Q: What does HSE06+D3 give for LiYBr4 in P2/m?
A: The volume is 30.4 Å³ per atom.

Q: What does r²SCAN give for IrIn6O12 in R-3, #148 (+1% uniaxial strain along [0001])?
A: The volume is 12.4 Å³ per atom.

Task: estimate the GGA-PBEsol result for V2Ru in I4/mmm, #139.
Answer: volume 13.0 Å³ per atom

Q: What does GGA-PBEsol give for Ca3SnNb2O9 in P-3m1, #164?
A: The volume is 12.9 Å³ per atom.